{"formula": "Al2 Li1 O6 Sb1", "sg": "Pmn21", "xc": "HSE", "calculated least direct gap [eV]": 5.46}
{"formula": "KFeS2", "sg": "R-3c", "xc": "r²SCAN", "density [g/cm³]": 2.62, "energy above competing phases [meV/atom]": 94, "cohesive energy [eV/atom]": 3.80, "expt.": "KFeS2 (C2/c): density 2.66 g/cm³ (X-ray density, X-ray diffraction)"}
{"formula": "Ir3 Na1 O4", "sg": "Pm-3n", "xc": "GGA-PBE", "magnetic moment [μB/atom]": 0.2}
{"formula": "F4 Fe1 Mn1", "sg": "Pm", "xc": "r2SCAN+U", "formation energy [eV/atom]": -2.7}
{"formula": "Cs1 Fe1 O2", "sg": "P63mc", "case": "element: Fe", "xc": "PBEsol+U+V (U and V by linear response)", "largest moment of an atom by PBEsol+U+V [μB]": 3.58}
{"formula": "La2NiMn5O12", "sg": "Immm", "xc": "r²SCAN", "magnetic moment [μB/atom]": 0.8}
{"formula": "Br6 Po1 Rb2", "sg": "Fm-3m", "case": "compare: elements", "xc": "LDA", "volume in LDA [Å³ per atom]": 32.50, "formation energy in LDA [eV per atom]": -1.094}
{"formula": "Mo6 S2 Se6 Tl1", "sg": "R-3", "xc": "r²SCAN", "density [g/cm³]": 6.71, "cohesive energy [eV/atom]": 4.46, "states at Fermi level [per eV per atom]": 0.535}
{"formula": "Be3 Si1 V2", "sg": "R-3m", "xc": "r²SCAN", "volume [Å³/atom]": 10}
{"formula": "Al1 Ni3 Tm2", "sg": "P63/mmc", "xc": "a learned potential, on a structure that the potential relaxed and DFT didn't", "volume by a learned potential, on a structure that it relaxed and DFT didn't [Å³ per atom]": 15.70, "formation energy by a learned potential, on a structure that it relaxed and DFT didn't [eV per atom]": -0.544, "energy above rivals by a learned potential, on a structure that it relaxed and DFT didn't [meV per atom]": 13}
{"formula": "Ge1 Nb2 Ru3 Si1", "sg": "R3m", "case": "spin-paired calculation", "xc": "r²SCAN", "volume [Å³/atom]": 16}
{"formula": "monoclinic CaGa2O4", "xc": "DD-r2SCANH with spin-orbit coupling", "calculated band gap [eV]": 6.5}